With HSE06, we obtain for Bi2ZrHf3As2(11-20) [P3m1, No. 156] (7.8 Å film) (remark: doubtful: it includes the strain energy of another functional's geometry) a surface energy of 1.38 J/m². With HSE06, we obtain for Zr2VC [P63/mmc] a density of states within about 0.2 eV of the Fermi level of 0.497 states/eV per atom, a spin polarisation near the Fermi level of 5.01 % and a largest spin moment on one atom of 2.173 μB.